Computed values

[LDA] gallium-doped tetragonal ZrO₂ (space group P42/nmc) with Ga on 6.25% of its cation sites and compensating vacancies on 1.56% of its O sites, clamped to the polar phase's (001) plane at -1% biaxial strain, in its own lowest orientation, one quasi-random Zr30Ga2O63 cell (remark: not checked against measurements): ⟨ε∞⟩ = 5.48
[r²SCAN ΔSCF on r²SCAN+rVV10 geometries] clean RuAl(110) slab, surface Ru atom (bonded to 6 Al and 4 Ru, and to O of the adsorbate; 0.1 Å above the adsorbate-free surface's top heavy atom; one of 2 alike) beside reacted N2O (split into N2 (on Ru) and O (on Al and Ru)), coverage 1.00 per nm² (remark: its lab check passed, but had no case like this; its calibration, in a metal, may not carry over; other products may be lower): Ru 3d5/2 binding energy (referenced to the Fermi level, calibrated to one measured line) = 279.06 eV